DFT results

DFT-LDA predicts that a hexagonal niobium disilicide(11-20) slab (4.0 Å thick layer) has an E<sub>vac</sub> − E<sub>F</sub> of 4.39 eV. Experiment gives NbSi2 (P6222) a work function of 4.34 eV.
r2SCAN+SOC gives B2 CdCa a DOS within ~0.4 eV of E<sub>F</sub> of 0.619 states/eV per atom.
optB88-vdW gives a selenium atom occupying an oxygen lattice site (Se<sub>O</sub>) (2-fold site) in copper(II) metasilicate (space group Pmma, No. 51) (1 of 18 replaced) (remark: not the ground state) a total spin moment m<sub>s</sub> of the cell of 6 μB and a maximum site-projected spin moment of 0.639 μB.
vdW-DF2 gives a ruthenium atom occupying an iridium lattice site (Ru<sub>Ir</sub>) in IrBaO<sub>5</sub> (space group P-1, No. 2) (1 of 4 replaced) a DOS within ~0.4 eV of E<sub>F</sub> of 0.502 states/eV per atom.
PBEsol+DMFT gives a beryllium atom occupying a manganese lattice site (Be<sub>Mn</sub>) in CrB-type manganese monoboride (1 of 12 replaced) a largest screened d-shell local moment in the paramagnetic phase of 1.457 μB and a largest equal-time local magnetic moment of any d shell of 2.309 μB.
GGA-PBEsol predicts that Zn<sub>3</sub>Cd<sub>2</sub>MgO<sub>6</sub> (space group P31m, No. 157) has a ΔH<sub>f</sub> of -1.49 eV per atom.
BEEF-vdW predicts that a Ru<sub>2</sub>Ta(001) slab (space group I4<sub>1</sub>/amd, No. 141) (18.0 Å thick layer) (remark: doubtful: it includes the strain energy of another functional's geometry) has a γ<sub>surf</sub> of 2.74 J/m².
GGA-PBEsol predicts that an ordered In<sub>0.6</sub>Al<sub>0.4</sub>P<sub>0.6</sub>As<sub>0.4</sub>(100) slab (space group Imm2, No. 44) (8.2 Å thick layer) has an electron affinity (EA) of 4.13 eV.
PET-OMat-S (machine-learned potential) predicts that Pd6Ag5Bi (space group Cmmm) has a lowest ω<sub>opt</sub>(Γ) (< 0 if imaginary) of 66.29 cm-1.
HSE gives Cd7SnS2Se6 (space group Cm) a calculated energy gap between occupied and unoccupied states of 0.000 eV.
DD-RSH-CAM gives ZnAgCuSiS<sub>4</sub> (space group I-4, No. 82) a calculated electronic band gap of 3.51 eV.
HSE gives a neutral N vacancy (site 1 of 2) in Zr8Ga4CN3 (space group P-3m1) (48-atom cell, from the pure elements) (remark: doubtful: it includes the strain energy of another functional's geometry) an E<sub>f</sub> of 4.50 eV.
HISS predicts that the (11-20) surface of Zn4SSe3 (space group P3m1) (7.9 Å film) has a calculated minimum direct band gap of 3.716 eV.
r²SCAN gives Te substituting for As in CoAsS (space group Pca21) (1 in 8) a total spin moment m<sub>s</sub> of the cell of 1 μB and a maximum site-projected spin moment of 0.253 μB.
EAM (force field) predicts that a L10 NiFe(110) slab (space group P4/mmm, No. 123) (8.7 Å thick layer) has a γ<sub>surf</sub> of 1.70 J/m².
GGA-PBEsol predicts that a Mo<sub>5</sub>W<sub>7</sub>(100) slab (space group C2/m, No. 12) (13.3 Å thick layer) has a γ<sub>surf</sub> of 3.35 J/m².
r2SCAN+D3(BJ)-ATM gives the (11-20) surface of Ra2AsI (space group R-3m) (4.9 Å film) an electron affinity (EA) of 1.66 eV.
vdW-DF2 gives NiCo<sub>2</sub>Al<sub>12</sub> (space group C2/m, No. 12) a DOS within ~0.4 eV of E<sub>F</sub> of 0.376 states/eV per atom.
GGA-PBEsol predicts that a neutral Nb vacancy (site 1 of 2) in Nb2Mo4IrAl (space group Pm) (32-atom cell, from the pure elements) has an E<sub>f</sub> of 3.19 eV.
r²SCAN gives ordered Sc<sub>0.4</sub>In<sub>0.6</sub>N (space group R3m, No. 160) an electron effective mass of 0.18 mₑ.
MACE-MPA-0 (machine-learned potential) predicts that Zn3CoF8 (space group C2/m) has a cell volume per atom of 12.3 Å^3/atom.
r²SCAN predicts that the (0001) surface of Sc4Co2Cu (space group R-3m) (14.1 Å film) has a DOS within ~0.2 eV of E<sub>F</sub> of 0.740 states/eV per atom.
r2SCAN+SOC gives a RuLaGe(100) slab (space group P4/nmm, No. 129) (12.9 Å thick layer) (remark: doubtful: it includes the strain energy of another functional's geometry) a γ<sub>surf</sub> of 1.19 J/m².
PET-MAD-S 1.6 (machine-learned potential) predicts that a LiNaTe(010) slab (space group Pnma, No. 62) (9.1 Å thick layer) has a γ<sub>surf</sub> of 0.44 J/m².